Calculated properties

At the r²SCAN, from the optical spectrum level, cubic LiZrNi₂ in Fm-3m shows a plasma energy of the free electrons of 5.74 eV. At the PBE with spin-orbit coupling level, cubic HgO in F-43m shows an inversion energy by PBE (negative if inverted) of -2.03 eV. At the HSE06+D3 level, trigonal CaCuTeI in P3m1 shows a volume of 28 Å³ per atom. At the r²SCAN, of the electrons alone, at long wavelengths level, monoclinic Be(BF₄)F in P2₁ shows a birefringence of 0.010 and a refractive index of 1.347. At the r²SCAN with the coupling to phonons level, CaTi2N3 in Immm shows a Sommerfeld coefficient γ in r2SCAN of 7.67 mJ/(mol K²). At the r²SCAN+rVV10 level, rhombohedral GaF₃ in R-3c shows a lowest optical vibration at Γ of 165 cm⁻¹ and a highest vibration at Γ, with the longitudinal shift of 670 cm⁻¹. According to r²SCAN+D4, monoclinic BiBr₃ in P2₁/c has a mean electron effective mass of 0.71 electron masses. According to Slack's formula on r²SCAN+rVV10's elastic constants, orthorhombic CsPbSb in Imm2 has a lattice thermal conductivity at 300 K by Slack's formula of 1.1 W/(m K). According to r2SCAN meta-GGA, tetragonal RbBr₃ in I4/mcm has an electronic permittivity by r2SCAN of 4.15. According to r2SCAN meta-GGA, monoclinic CsSbO₃ in P2₁/m has a volume of 20 Å³ per atom. According to HSE06 hybrid DFT, InSnSbO6 in Cm has a formation energy of -1.5 eV per atom. According to HSE06 hybrid DFT, rhombohedral K₂SrZnBi₂ in R-3m has a volume of 40 Å³ per atom. At the r²SCAN+rVV10 level, orthorhombic K₂Sb₃ in Fmmm shows a density of 3.92 g/cm³, an energy above competing phases of 18 meV/atom, a cohesive energy of 2.49 eV/atom and a states at Fermi level of 0.05 per eV per atom. At the r²SCAN+U level, rhombohedral Mg₂CoMoO₆ in R3 shows a density of 4.74 g/cm³ and an energy above competing phases of 45 meV/atom. At the r2SCAN meta-GGA level, monoclinic Ni₂Cr₂S₅ in C2/m shows a largest atomic moment of 2.79 μB, a magnetisation of 0.00 T and a lead of parallel spins over the best other order of -67 meV per magnetic atom. According to DFT (PBEsol), orthorhombic ScPtZn in Cmcm has a resistivity at 300 K of 14 μΩ cm.